First-principles data

- SrCa$_6$O(PO$_4$)$_4$ (#166): DFT (r2SCAN) effective mass of electrons 0.64 m₀
- barium lanthanum chromium oxide (Ba2LaCrO6) (#12): hybrid DFT (HSE06) magnitude of the largest Cr magnetic moment within atomic spheres 0.92 Bohr magnetons
- Fr$_2$NaMoI$_6$ (#225): r²SCAN+U+rVV10 E$_{hull}$ 20 meV atom⁻¹, volumetric mass density 5.30 g/cm^3, ΔH$_f$ (incl. SOC) -1.181 eV/atom
- P2TeS8 (C2/m): r²SCAN+rVV10 effective mass of electrons at an angle of 26° to [101] 0.073 m₀, conduction-band effective mass along the [10$\bar{1}$] axis 3.3 m₀, electron effective mass m$_e$* along the b direction 19 m₀
- Mg6AuBi2 (P-62m): DFT (r2SCAN) gold 5d density of states at the Fermi energy per eV per gold atom 0.010, bismuth 6s density of states at the Fermi energy per eV per bismuth atom 0.002, bismuth 6p density of states at the Fermi energy per eV per bismuth atom 0.41
- CaNi$_5$Al$_7$ (#44): DFT (r2SCAN) energy width ΔE of the hyperbolic window 0.00 eV, average interband ε₂ between 800 and 2500 nm 49
- SrAg4Si2 (Cmmm): DFT (r2SCAN) strontium 4d density of states at the Fermi energy per eV per strontium atom 0.39, silver 4d density of states at the Fermi energy per eV per silver atom 0.057, silicon 3p density of states at the Fermi energy per eV per silicon atom 0.45
- Nb2FeRuSb2 (Pm): DFT (r2SCAN) splitting of the top two valence bands 0.02 eV